Computed values

Q: What does r2SCAN give for Mn7ZnN2 (P4/mmm, no. 123)?
A: The L* value is 75, the CIELAB red-green coordinate a* is 0.00, the b* is 2 and the metric chroma C*ab is 2.

Task: estimate the r2SCAN result for LaYNi4In2 (Pmm2, no. 25).
Answer: L* value 79, CIELAB red-green coordinate a* -2, b* 1 and metric chroma C*ab 2

Task: estimate the r²SCAN+rVV10 result for Ra4Pd (P2/m, no. 10).
Answer: L* value 81, CIELAB red-green coordinate a* -3, b* 3 and metric chroma C*ab 4

Q: What does r2SCAN give for ScMgSn2 (I4/mmm, no. 139)?
A: The L* value is 83, the CIELAB red-green coordinate a* is 2, the b* is -4 and the metric chroma C*ab is 4.

Q: What does r2SCAN give for Ti6NiP2 (P-62m, no. 189)?
A: The L* value is 78, the CIELAB red-green coordinate a* is 2, the b* is 5 and the metric chroma C*ab is 5.

Q: What does r2SCAN give for Y5Ru (P4/mmm, no. 123)?
A: The L* value is 76, the CIELAB red-green coordinate a* is 0.00, the b* is 2 and the metric chroma C*ab is 2.

Q: What does r2SCAN give for LaYAl (I4mm, no. 107)?
A: The L* value is 81, the CIELAB red-green coordinate a* is 2, the b* is 7 and the metric chroma C*ab is 7.

Task: estimate the r2SCAN result for Y2Zn12Ga5 (R-3m, no. 166).
Answer: L* value 86, CIELAB red-green coordinate a* 1, b* -3 and metric chroma C*ab 3

Task: estimate the r2SCAN result for MAX-phase Ti2GaN.
Answer: L* value 79, CIELAB red-green coordinate a* -4, b* 2 and metric chroma C*ab 4

Task: estimate the r2SCAN result for Sr2Au4GaAl3 (P-4m2, no. 115).
Answer: L* value 88, CIELAB red-green coordinate a* -2, b* 4 and metric chroma C*ab 4

Q: What does r2SCAN give for LaRuGa4 (Cmcm, no. 63)?
A: The L* value is 81, the CIELAB red-green coordinate a* is -1, the b* is 1 and the metric chroma C*ab is 2.

Task: estimate the r2SCAN result for La2Ni3GaSi4 (P-4m2, no. 115).
Answer: L* value 74, CIELAB red-green coordinate a* 2, b* 0.00 and metric chroma C*ab 2